Simulation summary

The Mössbauer signal from 99Ru nuclei in RuSc₂Zn₃ (space group R3̄m) was studied in DFT-r2SCAN, where its isomer shift against Ru metal (Ru) equals -0.24 mm/s, its quadrupole coupling (Ru) equals 0.00 mm/s, its field gradient Vzz (Ru) equals -0.037 ×10²¹ V/m² and its field gradient's asymmetry (Ru) equals 0.00.
Within DFT-r2SCAN, Se₂SnTi (space group P6₃/mmc) is found to have an interband ε2 (3 eV) of 8.0 and an interband ε2 (5 eV) of 7.9.
Within r2SCAN+rVV10, PS₂SeZn (space group C2/m) is found to have an electron mass (at 4° from a) of 0.22 m_e, an electron mass (along b) of 0.23 m_e and an electron mass (at 4° from the normal to the ab plane) of 0.62 m_e.
Within DFT-r2SCAN, Na2V3SeS6 (space group Amm2) is found to have a formation energy of -1.12 eV/atom.